With LDA (VWN), we obtain for Rh_Co in CoNb3 in Pm-3n, #223 (1 in 8) a mean density of states in a window of roughly ±0.4 eV centred on EF of 1.061 states/eV per atom.
With HSE, we obtain for W_Pd in A15 PdV3 in Pm-3n, #223 (1 in 8) an energy of substitution of -0.3 eV.
Calculations on neutral v_In in AlInMg6 in P4/mmm, #123 (32-atom cell) with r²SCAN yield an average outward breathing displacement of the defect's nearest neighbours of 0.008 Å and a largest displacement of a host atom of 0.021 Å.
Calculations on an AlCu2Pd(110) slab in F-43m, #216 (4.2 Å film) with EAM (force field) yield a specific surface energy of 1.4 J m-2.
With optB88-vdW, we obtain for a CoPdSi4(11-20) slab in R-3m, #166 (3.9 Å film) (remark: doubtful: it includes the strain energy of another functional's geometry) a specific surface energy of 1.3 J m-2.
With GGA-PBEsol, we obtain for neutral v_Ni (site 1 of 3) in Al6CoNi3Ru2 in P3m1, #156 (36-atom cell) a mean density of states in a window of roughly ±0.4 eV centred on EF of 0.454 states/eV per atom.
With DFT-LDA, we obtain for an As2SiSr(110) slab in I-42d, #122 (12.6 Å film) an E_vac − E_VBM of 4.3 eV.
With optB88-vdW, we obtain for Bi_La in a sheet of FI2La (1 in 9) an energy of substitution of 5.6 eV.
Calculations on Au_Y (site 2 of 4) in Ba3O9Y4 in R3, #146 (1 in 8) with r²SCAN (remark: doubtful: the cell's symmetry or starting geometry may have kept it from a lower structure) yield a lattice constant a of 6.076 Å, a lattice parameter c of 25.38 Å, an average distance from the impurity site to the 6 nearest atoms of 2.314 Å and a change in cell volume per atom of -0.880 %.
With r²SCAN, we obtain for a Rh2ScZr(110) slab in Fm-3m, #225 (9.1 Å film) a mean density of states in a window of roughly ±0.2 eV centred on EF of 0.500 states/eV per atom.
With r²SCAN+D3(BJ)-ATM, we obtain for neutral v_Te (next to 1 Hg and 3 Zn) in HgSeTe3Zn3 in Amm2, #38 (32-atom cell, from the pure elements) a formation energy of 1.7 eV.
With DFT-LDA, we obtain for Cu2VSe4 in P-42m a theoretical Eg of 0.0 eV.